Simulation summary

r2SCAN+rVV10 gives a Si atom (in Cl3Si; bonded to 3 Cl, and to O of the surface) of reacted SiCl4 (split into Cl3Si (on O) and Cl (on Hf)) on amorphous HfO2 surface with F at an areal density of 6.7 atoms/nm² (adsorbed at an areal density of 0.84/nm²) (remark: one small patch, and a learned potential made the glass; the surface is metastable, as it has a lower form; other products may be lower) a shortest bond length Si-Cl of 2.01 Å, a longest bond length Si-Cl of 2.03 Å, a bond length Si-O (to the surface) of 1.64 Å and a height above the adsorbate-free surface's top heavy atom of -0.7 Å.
r2SCAN+rVV10 predicts that a Si atom (in Cl3Si; bonded to 3 Cl, and to Ru of the surface) of the adsorbed product of the step SiCl4 → SiCl3* + Cl* on bare Ru(0001) (coverage 0.99 per nm²) (remark: the product may have lower forms) has a shortest bond length Si-Cl of 2.06 Å, a longest bond length Si-Cl of 2.18 Å, a bond length Si-Ru (to the surface) of 2.28 Å and a height above the adsorbate-free surface's top heavy atom of 2.2 Å.